crystal, space group, functional, calculated energy band gap [eV]
RbInTe2, "I4/mcm, no. 140", HSE, 1.8
Pb26CrSe27, I4/mmm, HSEsol, 1.5